Simulation summary

## Cd₂Mg₂SeTe₃ in Pmm2
DFT-PBEsol results
heat of formation: -0.66 eV per atom

## Hf₃SiC in Pm3̄m
DFT-PBEsol results
heat of formation: -0.45 eV per atom

## KNO2 in Cm
DFT-HSE06 results
heat of formation: -0.93 eV per atom
measured: formation enthalpy -370.2 kJ/mol (monoclinic, 298 K)

## Ge₂In₂STe₄ in P3̄m1
r2SCAN+rVV10 results
heat of formation: -0.23 eV per atom

## V₆Zn₂C in I4/mmm
DFT-HSE06 results
heat of formation: -0.19 eV per atom

## VWSb4 in Cm
DFT-PBEsol results
heat of formation: 0.02 eV per atom

## MnTe₅ in P2/m
DFT-HSE06 results
heat of formation: -0.15 eV per atom

## MgAl₂B₂O₇ in R32
SCAN results
remark: doubtful: it includes the strain energy of another functional's geometry
heat of formation: -3.03 eV per atom

## Ga₄AsBi₃ in P4̄3m
r2SCAN+D3(BJ) results
remark: doubtful: it includes the strain energy of another functional's geometry
heat of formation: -0.06 eV per atom

## ScZrNi₂ in Fm3̄m
DFT-r2SCAN results
heat of formation: -0.42 eV per atom

## CaPtSi3 in I4mm
DFT-r2SCAN results
heat of formation: -0.68 eV per atom

## InSbSeTe₂ in C2/m
r2SCAN+D4 results
remark: doubtful: it includes the strain energy of another functional's geometry
heat of formation: -0.35 eV per atom

## CoCuAl₂ in Pmc2₁
PET-OMat-S (machine-learned potential) results
heat of formation: -0.32 eV per atom

## V4GePN2 in P-6m2
WC results
heat of formation: -0.96 eV per atom

## PbGe₂Si₇ in R3m
AM05 results
remark: doubtful: it includes the strain energy of another functional's geometry
heat of formation: 0.16 eV per atom

## CaSnTe₂ in P4/mmm
PET-OMat-S (machine-learned potential) results
heat of formation: -0.97 eV per atom

## Zr3NbN4 in I4/mmm
PET-OMAD-S (machine-learned potential) results
heat of formation: -1.77 eV per atom

## NbW4RuC6 in P-6m2
rMS-RPBEl results
remark: doubtful: it includes the strain energy of another functional's geometry
heat of formation: 0.01 eV per atom

## Ag₂ZnSiSe₄ in I4̄
rMS-RPBEl results
heat of formation: -0.31 eV per atom

## Ti₂VAg in P4₂/mmc
r2SCAN+SOC results
heat of formation: 0.11 eV per atom

## NiCuTe in F4̄3m
SevenNet-l3i5 (machine-learned potential) results
heat of formation: -0.08 eV per atom

## RuCuAl₂ in Fm3̄m
MS-B86bl results
heat of formation: -0.48 eV per atom

## Ca₄Cl₅F₃ in Pm
r2SCAN+D3(BJ)-ATM results
remark: doubtful: it includes the strain energy of another functional's geometry
heat of formation: -3.29 eV per atom

## Pt₃Pd₃Ge₂Si in P6̄
DFT-PBEsol results
heat of formation: -0.60 eV per atom